Relaxed structures from a DFT study of In on Al's site at the Al core of the 90° Shockley partial in AlAs (F-43m)

They can include metastable forms and reference structures, such as a clean host or a free molecule. Learned potentials proposed many of the starting structures, and made any amorphous part.

The defect in the dipole's cell (Al287As288In, charge +2), relaxed in r2SCAN:
576
Lattice="19.6482 -19.728 0.0167 22.0094 19.728 -0.0284 0 0 16.0645" pbc="T T T"
As 10.991 -10.279 0.019
As 17.979 -10.269 0.006
Al 20.302 -9.45 0.005
As 20.337 -6.987 0.01
As 27.227 -6.994 0.008
Al 8.613 -6.166 0.018
Al 22.657 -6.161 0.006
Al 29.536 -6.207 0.028
As 8.531 -3.705 0.022
As 22.785 -3.697 0.006
As 29.601 -3.741 0.022
Al 3.825 -2.873 0.002
Al 18.198 -2.868 0.001
Al 25.108 -2.864 -0.004
As 35.483 2.832 0.004
As 21.189 2.874 0
As 14.427 3.04 0.018
Al 23.523 3.712 -0.004
Al 9.892 3.82 0.008
Al 16.713 3.781 0.022
As 30.653 6.108 0.037
As 16.766 6.217 0.021
As 23.634 6.169 0.002
Al 12.173 7.021 0.007
Al 19.065 7.015 0.01
Al 25.965 6.98 0.005
Al 32.992 6.96 0.001
As 12.159 9.45 0.002
As 25.999 9.445 -0.001
As 19.074 9.464 0.011
Al 14.465 10.236 0.038
Al 21.375 10.287 -0.001
Al 28.327 10.261 0.009
As 21.33 12.748 -0.009
As 28.299 12.73 -0.009
Al 16.725 13.491 -0.001
Al 23.637 13.567 -0.015
Al 7.94 0.446 0.059
Al 30.637 3.627 0.099
As 14.432 12.678 0.08
Al 31.919 -3.014 0.233
Al 13.977 0.652 0.291
As 32.476 -0.608 0.744
Al 11.685 0.636 1.483
As 34.78 -0.614 1.744
As 12.272 -3.605 1.891
As 28.841 -0.472 1.946
Al 24.355 0.427 1.937
Al 39.341 0.435 1.945
As 22.022 19.308 1.939
As 16.992 -16.841 2.001
Al 19.306 -16.014 2.001
As 19.182 -13.557 2.007
As 26.071 -13.515 1.989
Al 14.482 -12.764 2.015
Al 21.492 -12.736 2.005
As 14.476 -10.279 2.011
As 21.453 -10.277 2.009
As 28.338 -10.258 2.006
Al 30.653 -9.505 2.021
Al 9.83 -9.424 2.033
Al 16.812 -9.447 2.015
Al 23.758 -9.448 2.01
As 30.642 -7.075 2.022
As 16.849 -6.973 2.02
As 23.785 -6.991 2.013
As 9.845 -6.93 2.022
Al 19.189 -6.159 2.017
Al 26.093 -6.179 2.011
Al 12.194 -6.093 1.965
As 5.036 -3.681 2.018
As 19.316 -3.693 2.022
As 26.188 -3.718 2.006
Al 35.15 -3.044 2.016
Al 21.66 -2.861 2.008
Al 28.495 -2.93 2.02
Al 14.706 -2.823 1.998
As 21.996 -0.409 1.987
Al 4.652 0.424 2.029
Al 17.543 0.417 2.043
As 4.237 2.867 1.987
As 17.778 2.875 2.023
As 24.69 2.875 1.995
As 10.99 2.956 1.972
Al 34.204 3.581 2.016
Al 20.081 3.711 2.018
Al 27.059 3.676 2.003
Al 6.486 3.772 1.97
Al 13.256 3.829 2.002
As 27.141 6.144 2.009
As 34.154 6.076 1.999
As 20.184 6.168 2.017
As 13.307 6.256 2.024
Al 29.487 6.95 2.048
Al 8.712 7.037 1.977
Al 15.618 7.008 2.029
Al 22.494 7 2.012
As 15.618 9.447 2.04
As 29.515 9.436 2.018
As 22.525 9.462 2.008
Al 17.916 10.263 2.02
Al 24.842 10.283 2.006
As 17.872 12.715 2.017
As 24.812 12.749 1.996
Al 20.162 13.552 2
Al 27.132 13.578 2.001
As 20.044 16.011 1.981
Al 22.331 16.85 1.972
Al 32.934 -6.297 2.129
Al 7.358 -2.814 2.052
As 15.266 -0.422 2.077
As 7.032 -0.357 2.155
As 31.768 2.779 2.154
As 32.889 -3.863 2.27
Al 31.074 0.412 2.478
As 11.828 -0.41 3.733
Al 11.193 -2.782 3.944
As 38.129 -0.42 3.897
Al 27.688 0.415 3.901
Al 35.746 0.419 3.876
As 20.448 -16.852 4.011
Al 22.743 -16.02 4.013
As 15.684 -13.563 4.018
As 22.633 -13.566 4.015
Al 18.011 -12.737 4.016
Al 24.926 -12.733 4.013
As 10.996 -10.292 4.031
As 17.98 -10.273 4.019
As 24.884 -10.285 4.018
Al 20.302 -9.454 4.019
Al 27.183 -9.48 4.015
Al 13.318 -9.415 4.017
As 20.336 -6.991 4.022
As 27.181 -7.044 4.021
As 13.34 -6.924 4.004
Al 29.496 -6.33 4.029
Al 22.654 -6.162 4.02
Al 15.696 -6.127 4.032
Al 8.683 -6.034 4.027
As 29.486 -3.913 4.012
As 36.286 -3.767 4.045
As 15.797 -3.656 4.049
As 22.774 -3.701 4.018
As 8.716 -3.512 4.025
Al 3.788 -2.883 4.011
Al 18.182 -2.853 4.034
Al 25.094 -2.878 4.011
As 3.438 -0.429 3.975
As 25.381 -0.421 3.983
Al 1.121 0.423 3.971
Al 20.909 0.423 4.036
As 28.21 2.836 4.034
As 14.339 2.871 3.981
As 21.211 2.874 4.022
As 35.463 2.86 4.003
As 7.574 3.021 3.988
Al 16.638 3.7 4.02
Al 23.541 3.709 4.01
Al 37.806 3.703 3.977
Al 9.863 3.819 3.98
As 16.729 6.155 4.03
As 23.651 6.172 4.014
As 9.863 6.254 3.973
Al 32.994 6.946 4.015
Al 12.161 7.039 4.022
Al 19.034 6.979 4.022
Al 25.981 6.994 4.014
As 19.057 9.433 4.022
As 12.152 9.47 4.026
As 26.024 9.467 4.01
Al 21.359 10.268 4.015
Al 28.355 10.304 4.017
As 21.316 12.728 4.007
As 28.361 12.794 4.002
Al 16.724 13.505 4.033
Al 23.621 13.551 4
As 23.497 16.01 3.983
Al 18.883 16.853 3.978
As 18.564 -0.41 4.093
Al 14.113 0.402 4.066
Al 30.622 3.621 4.15
As 30.65 6.101 4.08
Al 14.469 10.222 4.054
As 14.449 12.654 4.095
Al 8.06 0.624 4.227
Al 31.697 -3.039 4.272
As 31.18 -0.622 4.806
Al 10.369 0.623 5.373
As 28.867 -0.618 5.781
As 34.812 -0.478 5.918
Al 39.3 0.422 5.921
As 10.993 2.947 5.944
As 22.001 19.311 5.946
As 16.966 -16.851 6.017
Al 19.286 -16.022 6.021
As 19.171 -13.563 6.027
As 26.066 -13.518 6.033
Al 14.517 -12.723 6.03
Al 21.483 -12.742 6.026
As 21.444 -10.283 6.03
As 28.337 -10.257 6.023
As 14.492 -10.25 6.026
Al 23.75 -9.458 6.026
Al 30.647 -9.485 6.048
Al 9.831 -9.428 6.035
Al 16.826 -9.438 6.029
As 16.861 -6.973 6.032
As 23.77 -7.004 6.03
As 9.844 -6.935 6.025
Al 19.198 -6.159 6.033
Al 26.079 -6.211 6.032
Al 12.185 -6.078 6.027
As 26.149 -3.76 6.028
As 5.002 -3.718 6.009
As 19.325 -3.699 6.036
As 12.244 -3.585 6.035
Al 28.459 -3.037 6.009
Al 21.667 -2.866 6.032
Al 35.127 -2.941 6.035
Al 7.311 -2.833 5.998
As 6.73 -0.433 5.993
As 22.007 -0.417 6.048
Al 4.463 0.414 6.016
Al 24.335 0.438 6.015
As 4.22 2.873 6.008
As 17.749 2.867 6.031
As 24.674 2.883 6.027
Al 13.277 3.747 5.986
Al 20.067 3.697 6.024
Al 27.029 3.698 6.021
Al 34.283 3.693 6.047
Al 6.482 3.766 6.011
As 13.297 6.193 6.01
As 20.175 6.157 6.028
As 27.132 6.16 6.029
As 34.203 6.156 6.022
Al 8.71 7.033 5.984
Al 15.602 6.985 6.036
Al 22.488 6.987 6.021
As 22.518 9.448 6.021
As 29.511 9.449 6.031
Al 17.912 10.243 6.03
Al 24.836 10.266 6.017
As 17.876 12.692 6.028
As 24.798 12.729 6.006
Al 20.158 13.551 6.011
Al 27.116 13.552 6.001
As 20.035 16.014 5.99
Al 22.321 16.851 5.985
As 30.64 -7.051 6.057
Al 32.943 -6.29 6.113
Al 14.655 -2.801 6.074
Al 17.375 0.424 6.091
Al 29.475 6.971 6.063
As 15.611 9.428 6.058
As 32.908 -3.851 6.198
As 14.99 -0.353 6.21
As 31.949 2.833 6.172
Al 32.597 0.456 6.485
As 10.2 -0.414 7.658
Al 10.828 -2.798 7.936
Al 7.909 0.399 7.923
Al 27.933 0.419 7.918
Al 35.967 0.397 7.882
Al 9.875 3.807 7.924
As 20.446 -16.855 8.031
Al 22.742 -16.021 8.031
As 15.685 -13.558 8.04
As 22.64 -13.562 8.036
Al 18.011 -12.733 8.039
Al 24.928 -12.701 8.032
As 10.992 -10.278 8.049
As 17.979 -10.269 8.041
As 24.901 -10.253 8.037
Al 20.301 -9.45 8.039
Al 13.32 -9.426 8.039
Al 27.208 -9.449 8.035
As 20.337 -6.987 8.044
As 27.227 -6.997 8.041
As 13.354 -6.942 8.027
Al 8.61 -6.165 8.028
Al 22.657 -6.161 8.041
Al 15.708 -6.147 8.044
As 36.278 -3.792 8.023
As 8.522 -3.707 8.005
As 22.785 -3.697 8.04
Al 3.797 -2.887 8.018
Al 25.108 -2.864 8.031
As 3.419 -0.435 8.048
As 25.546 -0.419 7.96
As 38.274 -0.433 7.966
Al 1.086 0.415 8.017
Al 20.864 0.423 8.04
As 35.482 2.831 8.038
As 7.642 2.869 7.975
As 21.185 2.871 8.04
As 28.242 2.857 8.007
As 14.409 3.017 8.021
Al 23.52 3.709 8.033
Al 37.807 3.708 8.012
Al 16.697 3.766 8.037
As 9.856 6.237 7.983
As 16.756 6.204 8.044
As 23.632 6.166 8.035
Al 12.164 7.01 8.008
Al 19.056 7.005 8.037
Al 25.964 6.977 8.038
Al 32.993 6.96 8.032
As 12.156 9.442 8.024
As 25.997 9.44 8.03
As 19.067 9.455 8.041
Al 21.367 10.278 8.028
Al 28.325 10.257 8.038
As 21.319 12.737 8.021
As 28.296 12.724 8.016
Al 16.722 13.489 8.03
Al 23.625 13.554 8.012
As 23.501 16.014 7.995
Al 18.886 16.83 8.004
Al 29.536 -6.207 8.059
As 15.826 -3.684 8.052
As 29.602 -3.742 8.053
Al 18.194 -2.871 8.051
As 18.525 -0.423 8.073
Al 30.638 3.627 8.131
As 30.654 6.108 8.069
Al 14.461 10.232 8.064
As 14.43 12.675 8.11
Al 31.92 -3.015 8.264
Al 13.965 0.626 8.282
As 32.479 -0.608 8.775
Al 11.603 0.696 9.304
As 34.782 -0.615 9.778
As 12.209 -3.534 9.938
As 10.993 3.001 9.923
As 16.989 -16.843 10.039
Al 19.301 -16.014 10.041
As 19.181 -13.558 10.044
As 26.083 -13.537 10.025
Al 14.481 -12.764 10.049
Al 21.49 -12.735 10.042
As 14.476 -10.28 10.046
As 21.454 -10.278 10.044
As 28.343 -10.272 10.039
Al 30.655 -9.508 10.045
Al 23.759 -9.449 10.046
As 23.788 -6.993 10.046
As 9.836 -6.929 10.042
Al 26.095 -6.182 10.045
Al 12.172 -6.051 10.004
As 4.995 -3.721 10.036
As 26.192 -3.721 10.038
Al 35.15 -3.046 10.049
Al 7.322 -2.91 10.023
Al 21.663 -2.864 10.045
Al 14.663 -2.836 10.045
As 6.922 -0.476 9.954
As 28.845 -0.474 9.976
As 22.001 -0.413 10.033
Al 4.578 0.42 10.03
Al 24.359 0.426 9.974
Al 39.331 0.433 9.994
As 4.259 2.87 10.019
As 24.689 2.873 10.03
Al 34.203 3.581 10.05
Al 6.526 3.745 9.962
Al 27.059 3.675 10.037
Al 13.257 3.858 9.982
As 27.14 6.142 10.041
As 34.153 6.077 10.032
As 20.171 6.16 10.048
As 13.307 6.277 10.037
Al 8.725 7.019 9.998
Al 15.621 7.014 10.049
Al 22.484 6.991 10.044
As 29.513 9.433 10.048
As 22.514 9.451 10.039
Al 17.916 10.263 10.049
Al 24.832 10.268 10.036
As 17.87 12.715 10.049
As 24.794 12.73 10.025
Al 20.16 13.549 10.031
Al 27.112 13.545 10.023
As 20.041 16.008 10.014
Al 22.327 16.846 10.006
As 22.007 19.303 10.006
Al 16.812 -9.45 10.05
Al 9.828 -9.424 10.059
As 30.642 -7.078 10.052
As 16.851 -6.978 10.059
Al 19.191 -6.164 10.054
As 19.32 -3.699 10.063
Al 28.498 -2.931 10.052
Al 17.467 0.42 10.11
As 17.748 2.871 10.054
Al 20.063 3.703 10.051
Al 29.487 6.948 10.08
As 15.619 9.451 10.068
Al 32.934 -6.299 10.159
As 15.14 -0.417 10.159
As 31.769 2.78 10.186
As 32.889 -3.864 10.301
Al 31.077 0.412 10.509
As 11.254 -0.3 11.764
As 38.125 -0.422 11.943
Al 27.695 0.415 11.932
Al 35.743 0.418 11.914
As 20.466 -16.853 12.044
Al 22.762 -16.02 12.043
As 22.641 -13.568 12.048
Al 18.009 -12.74 12.05
Al 24.935 -12.742 12.042
As 24.891 -10.293 12.049
Al 27.19 -9.488 12.047
Al 13.313 -9.41 12.045
As 13.331 -6.913 12.027
As 29.488 -3.916 12.044
As 22.781 -3.705 12.049
As 8.639 -3.576 12.041
Al 3.797 -2.896 12.043
Al 25.099 -2.879 12.043
Al 11.051 -2.795 11.992
As 3.479 -0.436 12.032
As 25.391 -0.424 12.014
Al 1.144 0.422 12.021
In 8.175 0.513 11.991
As 14.29 2.932 12.01
As 35.461 2.859 12.037
As 7.681 3.069 12.012
Al 23.533 3.705 12.041
Al 37.804 3.701 12.012
Al 9.958 3.842 11.96
As 23.643 6.167 12.046
As 9.895 6.266 12.013
Al 32.992 6.949 12.047
Al 25.974 6.986 12.046
Al 12.186 7.063 12.046
As 26.014 9.456 12.042
Al 21.358 10.267 12.048
Al 28.344 10.285 12.049
As 21.316 12.728 12.039
As 28.337 12.769 12.031
Al 23.621 13.549 12.032
As 23.502 16.01 12.016
Al 18.885 16.853 12.013
As 15.683 -13.566 12.05
As 10.991 -10.287 12.062
As 17.981 -10.278 12.052
Al 20.303 -9.457 12.052
As 27.184 -7.051 12.053
As 20.341 -6.996 12.054
Al 29.499 -6.333 12.06
Al 22.657 -6.165 12.052
Al 8.658 -6.087 12.052
Al 15.692 -6.131 12.066
As 36.287 -3.765 12.079
As 15.786 -3.658 12.081
Al 18.175 -2.86 12.067
As 18.534 -0.412 12.128
Al 20.893 0.422 12.067
Al 13.956 0.502 12.084
As 28.212 2.836 12.066
As 21.199 2.871 12.052
Al 16.628 3.71 12.05
As 30.649 6.102 12.112
As 16.719 6.163 12.061
Al 19.03 6.979 12.054
As 19.055 9.434 12.054
As 12.16 9.487 12.056
Al 14.477 10.23 12.085
As 14.452 12.66 12.127
Al 16.728 13.508 12.066
Al 30.623 3.621 12.182
Al 31.698 -3.04 12.304
As 31.181 -0.623 12.837
As 28.869 -0.619 13.814
As 16.973 -16.85 14.048
As 14.491 -10.253 14.048
Al 12.174 -6.083 14.05
As 12.213 -3.576 14.041
Al 28.461 -3.038 14.041
As 34.807 -0.479 13.952
Al 4.596 0.424 14.02
Al 24.341 0.438 14.04
Al 39.312 0.424 13.958
Al 11.017 0.662 13.97
As 4.266 2.873 14.029
As 11.02 3.048 14.033
Al 8.728 7.027 14.028
As 24.8 12.732 14.04
Al 27.12 13.548 14.039
Al 20.165 13.557 14.046
As 20.045 16.02 14.024
Al 22.335 16.855 14.022
As 22.022 19.314 13.988
Al 19.294 -16.024 14.05
As 19.173 -13.565 14.059
As 26.086 -13.53 14.058
Al 14.516 -12.725 14.059
Al 21.485 -12.744 14.057
As 21.446 -10.286 14.061
As 28.345 -10.263 14.058
Al 23.751 -9.459 14.055
Al 30.653 -9.484 14.085
Al 9.827 -9.431 14.071
Al 16.826 -9.443 14.059
As 30.641 -7.051 14.091
As 16.865 -6.979 14.058
As 23.772 -7.006 14.061
As 9.832 -6.936 14.064
Al 32.944 -6.289 14.147
Al 19.201 -6.164 14.061
Al 26.081 -6.212 14.062
As 26.152 -3.761 14.06
As 5.009 -3.716 14.05
As 19.331 -3.705 14.06
Al 7.334 -2.895 14.062
Al 21.671 -2.869 14.059
Al 35.126 -2.941 14.068
Al 14.628 -2.802 14.093
As 6.938 -0.453 14.101
As 22.017 -0.42 14.063
Al 17.324 0.439 14.1
As 17.73 2.876 14.062
As 24.674 2.883 14.055
Al 20.059 3.698 14.054
Al 27.03 3.698 14.052
Al 34.281 3.693 14.08
Al 6.529 3.754 14.061
Al 13.334 3.819 14.065
As 13.308 6.245 14.055
As 20.17 6.159 14.06
As 27.13 6.159 14.061
As 34.201 6.157 14.054
Al 15.621 7.007 14.078
Al 22.486 6.987 14.054
Al 29.474 6.969 14.097
As 15.619 9.445 14.093
As 22.518 9.449 14.054
As 29.508 9.447 14.065
Al 17.921 10.252 14.065
Al 24.836 10.267 14.05
As 17.882 12.7 14.062
As 32.908 -3.852 14.232
As 14.869 -0.33 14.203
As 31.947 2.833 14.204
Al 32.594 0.456 14.519
As 10.223 -0.47 15.926
Al 27.932 0.419 15.949
Al 35.966 0.399 15.911
As 13.36 -6.956 16.038
Al 10.865 -2.879 16.01
As 18.536 -0.42 16.049
As 25.546 -0.418 15.99
As 38.272 -0.433 15.993
Al 1.154 0.42 16.034
Al 20.873 0.426 16.044
As 28.242 2.856 16.038
Al 37.809 3.709 16.041
As 9.865 6.246 16.037
As 23.523 16.03 16.033
Al 18.888 16.832 16.036
As 20.461 -16.855 16.054
Al 22.758 -16.025 16.057
As 15.685 -13.557 16.069
As 22.647 -13.565 16.06
Al 18.011 -12.733 16.069
Al 24.931 -12.7 16.056
As 24.903 -10.252 16.062
Al 13.323 -9.435 16.061
Al 27.209 -9.445 16.064
Al 15.709 -6.147 16.063
As 36.28 -3.79 16.056
As 15.831 -3.681 16.055
As 3.528 -0.412 16.061
As 7.654 2.898 16.052
